Ni3(AsO4)2 (space group Cmce) / r2SCAN+U / modulus of rigidity (G): 76.4 GPa / Young's modulus: 196 GPa
orthorhombic distrontium silicide (space group #62) / r2SCAN / modulus of rigidity (G): 19 GPa / Young's modulus: 47 GPa